Calculated properties

crystal & space group & case & theory & remark & ballistic conductance normalised by that of the bare film for the same transport direction \\
\hline
tetragonal TaP & I41md, No. 109 & unsupported 0.57-nm-thick nanosheet with (001) faces, made, 4 atomic layers thick, inequivalent surfaces, Ta-terminated top covered by an ordered chlorine overlayer at 9 atoms nm⁻², T = 300 K, current ∥ the more conductive in-plane ⟨100⟩ axis & RPBE on rescaled r²SCAN geometries & not checked against measurements; for the clean film: functionals differ widely on its moments & 1.11 \\
TiSi2 & Fddd & free-standing 0.87 nm thick (111) film, with a the shortest axis and c the longest, 14 atomic layers, both faces Si-terminated and cut 0.28 Å above the next Si layer, with 4.4 N atoms/nm² adsorbed in an ordered layer on the top face, 300 K, current along [10-1] & r2SCAN & not checked against measurements; for the clean film: partly reconstructed from the ideal cut & 0.874 \\
cubic CoSi & P213, No. 198 & unsupported 0.66-nm-thick nanosheet with (100) faces, made, 12 atomic layers, Co/Si termination on both surfaces, each cut 0.87 Å above the next Co/Si layer, ordered Cl adlayer on the top surface at 5.2 atoms/nm², T = 300 K, transport along the higher-conductance in-plane <100> direction & RPBE on rescaled r²SCAN geometries & not checked against measurements; a lower magnetic state may have been missed; functionals differ widely on its moments; for the clean film: very sensitive to the Fermi level & 0.910 \\